orthorhombic cesium cerium copper sulfide CsCeCuS3 (space group No. 63), 600 K by r2SCAN+rVV10 → κL along a 1.5 W/(m K), lattice thermal conductivity along [010] 0.56 W/(m K), phonon thermal conductivity parallel to c 1.3 W/(m K)